ZnSc2 (space group #139) / r2SCAN / bulk resistivity × MFP, basal plane 20.43 10⁻¹⁶ Ω m² / ρ0 × λ (∥ c) 13.51 10⁻¹⁶ Ω m²